When N on O's site next to interstitial H in alpha-quartz SiO2 (space group P3221) (charge +1, spin 1/2, about C1 symmetry, nucleus: O with 2 Si at 1.59 to 1.63 Å, 2.62 Å from the atom with the most spin) is calculated with DFT-HSE06, the isotropic ¹⁷O hyperfine coupling a is -6.30 MHz, the axial ¹⁷O hyperfine coupling b (A∥ = a + 2b) is -4.26 MHz, the quadrupole coupling eQVzz/h of ¹⁷O is -5.13 MHz, the field-gradient asymmetry η is 0.17, the net spin on the atom (in its Voronoi cell) is 0.021 electrons and the net s spin on the atom (in its PAW sphere) is 0.001 electrons.